With an independent-particle absorption spectrum (r²SCAN+rVV10, shifted to HSE06's gap), we obtain for B2S3 (space group P21/c) a birefringence at a wavelength of 589 nm of 0.737, a refractive index at 589 nm of 2.31 and a computed energy of the absorption threshold above the fundamental gap of 0.68 eV.
With r²SCAN+rVV10, we obtain for K2TlTaS4 (space group P-421c) (no spin) a crystal density of 4.35 g/cm3 and a cohesion energy of 4.35 eV per atom.
Calculations on Ba₂NbO₄ (space group No. 139) with r²SCAN+rVV10 yield an optical transmission window width above the lowest-energy plasmon of 2.42 eV, a width of the hyperbolic energy window of 0.42 eV, a CIELAB chroma of 13, a lightness index L* of 30, a CIELAB a* of 0.00 and a CIELAB b* of -13.
Calculations on Mo₂Cu₃Ga₈ (space group No. 220) with DFT (r2SCAN) yield a net magnetic moment μ of 0.0 Bohr magnetons per atom.